Q: What does RPBE//rev-vdW-DF2 give for BF* → B* + F* on Rh(100)?
A: The barrier height from the adsorbed reactant to the transition state is 1.80 eV.

Task: estimate the RPBE//rev-vdW-DF2 result for the reaction Ir(EtCp)(CO)2* → Ir(EtCp)(CO)* + CO* on Ir(111) precovered with 5.6 CO per nm² (1.61 nm² surface supercell) (remark: the reactant is unbound in this method, so this means little).
Answer: barrier height from the adsorbed reactant to the transition state 0.47 eV

Task: estimate the rev-vdW-DF2 result for the reaction Mo(CH2CHCH2)Cp(CO)2* → MoCp(CO)2* + CH2CHCH2* on Mo(321) precovered with 6.6 CO per nm² (1.67 nm² surface supercell) (remark: this method missed its lab check on clean surfaces' barriers; an adsorbate's ring lies on the surface, and has nearly left its metal; the barrier may be far too high, as the path may not begin at the reactant's lowest pose; the saddle is mainly another motion than the bond's breaking).
Answer: barrier height from the adsorbed reactant to the transition state 0.66 eV

Task: estimate the rev-vdW-DF2 result for the reaction chd* → cyclo[CH2CHCHCHCHCH]* + H* on Ru(0001) precovered with 5.9 CH3 per nm² (1.02 nm² cell, chd: 1,3-cyclohexadiene) (remark: this method missed its lab check on clean surfaces' barriers).
Answer: barrier height from the adsorbed reactant to the transition state 0.28 eV and change in apparent activation energy relative to the clean surface, both measured from the gas phase 1.46 eV